We ran DFT-LDA on a bilayer of H-MoSeTe (Se-Mo-Te from the bottom) in AbA AbA stacking (sites lettered from the bottom, anions in capitals) (remark: not checked against measurements) and found that its energy relative to AbA BcB stacking is 89.51 meV per unit cell, its interlayer spacing between the facing atomic planes is 3.954 Å and its electrostatic potential step (vacuum above minus below) is 1290.2 mV.
We ran r2SCAN+rVV10 on a bilayer of MoSSe (S-Mo-Se from the bottom) on MoSSe (Se-Mo-S from the bottom) midway between AbA BcB and AbA CaC stacking (at -2% biaxial strain, sites lettered from the bottom, anions in capitals) (remark: not checked against measurements) and found that its energy relative to AbA BcB stacking is 14.70 meV per unit cell and its interlayer spacing between the facing atomic planes is 3.202 Å.
We ran rev-vdW-DF2 on a bilayer heterostructure of H-MoSTe atop MoSe2 (stacking sequence AbA CaC, Te-Mo-S with Te at the interface) (site letters run upward, cations lowercase and anions uppercase, layers constrained to equal in-plane lattice constants) (remark: not checked against measurements; sensitive to the choice of valence shells) and found that its energy relative to AbA BcB stacking is -8.31 meV per unit cell and its interlayer spacing between the facing atomic planes is 3.331 Å.